Simulation summary

The (010) surface of YScSe3 (Fddd) was studied in r2SCAN+rVV10, where its ionisation energy equals 5.35 eV. The (001) surface of BiVO4 (P-4) was studied in r²SCAN, where its ionisation energy equals 7.48 eV. The (111) surface of La15CuO24 (I4/m) was studied in r²SCAN, where its ionisation energy equals 4.79 eV. The (0001) surface of RuBr2 (P-3m1) was studied in r2SCAN+rVV10, where its ionisation energy equals 5.02 eV. The (010) surface of ordered In0.5Ga0.5F2 (Pnma) was studied in r²SCAN, where its ionisation energy equals 5.71 eV. The (100) surface of CuSiO3 (P4/m) was studied in r2SCAN+U+rVV10, where its ionisation energy equals 6.80 eV. Within r²SCAN, the (001) surface of Ba2SrH4Cl2 (I4/mmm) is found to have an ionisation energy of 5.43 eV. The (110) surface of TlBaSnTaO6 (F-43m) was studied in r²SCAN, where its ionisation energy equals 5.29 eV. The (0001) surface of TlIn5Hf2(BO3)8 (R-3) was studied in r²SCAN, where its ionisation energy equals 6.46 eV. Within r²SCAN, the (100) surface of GaSbO4 (I4_1md) is found to have an ionisation energy of 8.05 eV. The (10-1) surface of YCu2ScS4 (P21/m) was studied in r²SCAN, where its ionisation energy equals 5.15 eV. The (100) surface of pyrite FeS2 (treated as non-magnetic) was studied in r²SCAN, where its ionisation energy equals 5.22 eV. The (010) surface of Pb2Ta2O7 (Cmc2_1) was studied in r2SCAN+rVV10, where its ionisation energy equals 6.79 eV. Within r²SCAN, the (001) surface of MgAl2O4 (Imma) is found to have an ionisation energy of 8.42 eV. Within r²SCAN, the (01-12) surface of La4O4TeS (P-3m1) is found to have an ionisation energy of 3.68 eV. The (001) surface of YInS2 (C2/m) was studied in r2SCAN+rVV10, where its ionisation energy equals 5.59 eV.